Calculated properties

r2SCAN with spin–orbit coupling run on Se (selenium) (C2221) finished: VB spin splitting = 32 meV, spin-splitting parameter α of the valence band = 0.43 eV Å, conduction-band spin splitting = 68 meV
r2SCAN with spin–orbit coupling run on C14H16S4 (P-1) finished: VB spin splitting = 0.00 meV, spin-splitting parameter α of the valence band = 0.00 eV Å, conduction-band spin splitting = 0.00 meV, coefficient α of the linear-in-k spin splitting in the conduction band = 0.00 eV Å
r2SCAN with spin–orbit coupling run on ScSeS (C2/m) finished: VB spin splitting = 0.00 meV, spin-splitting parameter α of the valence band = 0.00 eV Å, conduction-band spin splitting = 0.00 meV, coefficient α of the linear-in-k spin splitting in the conduction band = 0.00 eV Å
r2SCAN with spin–orbit coupling run on Na3BiCl6 (C2) finished: VB spin splitting = 4 meV, conduction-band spin splitting = 13 meV
r2SCAN with spin–orbit coupling run on CsZnAcF6 (Imma) finished: VB spin splitting = 0.00 meV, spin-splitting parameter α of the valence band = 0.00 eV Å, conduction-band spin splitting = 0.00 meV, coefficient α of the linear-in-k spin splitting in the conduction band = 0.00 eV Å
r2SCAN with spin–orbit coupling run on BaY3F11 (Pmma) finished: VB spin splitting = 0.00 meV, spin-splitting parameter α of the valence band = 0.00 eV Å, conduction-band spin splitting = 0.00 meV, coefficient α of the linear-in-k spin splitting in the conduction band = 0.00 eV Å
r2SCAN with spin–orbit coupling run on Rb2ZrO3 (rubidium zirconate) (Cmcm) finished: VB spin splitting = 0.00 meV, spin-splitting parameter α of the valence band = 0.00 eV Å, conduction-band spin splitting = 0.00 meV, coefficient α of the linear-in-k spin splitting in the conduction band = 0.00 eV Å
r2SCAN with spin–orbit coupling run on C8H8BF2LiN2O4 (P21/m) finished: VB spin splitting = 0.00 meV, spin-splitting parameter α of the valence band = 0.00 eV Å, conduction-band spin splitting = 0.00 meV, coefficient α of the linear-in-k spin splitting in the conduction band = 0.00 eV Å
r2SCAN with spin–orbit coupling run on AgNb3O8 (Cm) finished: VB spin splitting = 36 meV, conduction-band spin splitting = 0.00 meV, coefficient α of the linear-in-k spin splitting in the conduction band = 0.05 eV Å
r2SCAN with spin–orbit coupling run on Fr2RbLuF6 (Fm-3m) finished: VB spin splitting = 0.00 meV, spin-splitting parameter α of the valence band = 0.00 eV Å, conduction-band spin splitting = 0.00 meV, coefficient α of the linear-in-k spin splitting in the conduction band = 0.00 eV Å
r2SCAN with spin–orbit coupling run on SrLaAuTe3 (Cmcm) finished: VB spin splitting = 0.00 meV, spin-splitting parameter α of the valence band = 0.00 eV Å, conduction-band spin splitting = 0.00 meV, coefficient α of the linear-in-k spin splitting in the conduction band = 0.00 eV Å
r2SCAN with spin–orbit coupling run on C14H17NO3 (Cc) finished: VB spin splitting = 0.00 meV, conduction-band spin splitting = 0.00 meV